Calculated properties

Q: What does r²SCAN ΔSCF on r²SCAN+rVV10 geometries give for a C atom (bonded to H, N and C; one of 2 alike) of intact adsorbed pyridine on bare zinc-blende ZnS(110) (coverage 0.82 × 10¹⁴ cm⁻²) (remark: not checked against measurements; less sure, as electrons probably drifted into a level that the hole pulls down)?
A: The ΔEB(C 1s) vs. C bonded to H, N and C in gas-phase pyridine is 0.19 eV and the final-state (screening) part of the C 1s shift (relative to C bonded to H, N and C in gaseous pyridine) is -1.47 eV.

Task: estimate the DD-RSH-CAM result for an interstitial Ru atom (Ru(i)) in ordered In0.25Al0.75P (No. 215) (ordered phase of the alloy) (remark: a lower state may be missing; this method missed its lab check on levels).
Answer: emission FWHM at 300 K for electron capture in charge state +1 0.29 eV